Calculations on fluorite-type CoSi2 with DFT-r2SCAN yield an average DOS within approximately ±0.2 eV of the Fermi level of 0.320 states/eV per atom and a mean magnitude of the group velocity on the Fermi surface of 7.947 10⁵ m/s.